DFT results

| formula | space group | case | method | result |
|---|---|---|---|---|
| ZrSn4S10 | - | P substituting for S (site 2 of 5) in a sheet, 1 in 20 | r2SCAN meta-GGA | lattice parameter a 3.692 Å; b lattice parameter 16.17 Å; vertical distance between the top and bottom atoms 3.034 Å; avg. dopant–NN distance (3 neighbors) 2.573 Å; ΔA$_{atom}$/A$_{atom}$ 1.097 % |
| AlMoPd$_{6}$ | No. 123 | W$_\text{Mo}$ defect, site fraction 1/4 | r2SCAN meta-GGA | lattice parameter a 3.888 Å; unit-cell edge length c 7.791 Å; avg. dopant–NN distance (12 neighbors) 2.729 Å; relative change in mean atomic volume 0.029 % |
| IrO$_{6}$Sr$_{4}$ | No. 167 | Ag$_\text{Ir}$ defect, site fraction 1/4 | r2SCAN meta-GGA | lattice parameter a 9.809 Å; unit-cell edge length c 11.87 Å; avg. dopant–NN distance (6 neighbors) 2.252 Å; relative change in mean atomic volume 1.419 % |
| Ge$_{2}$STe | No. 160 | Bi$_\text{Te}$ defect, 25% Bi doping | DFT (PBEsol) | lattice parameter a 3.968 Å; unit-cell edge length c 19.57 Å; avg. dopant–NN distance (6 neighbors) 2.907 Å; relative change in mean atomic volume -0.811 % |